r2SCAN+D3(BJ) run on ordered Ta2Se0.25S0.75 in I4mm, at 6 GPa finished: R at 589 nm = 54.52 %, index of refraction at 589 nm = 2.896, k at 589 nm = 3.208, index of refraction at 193 nm = 2.283, k at 193 nm = 2.602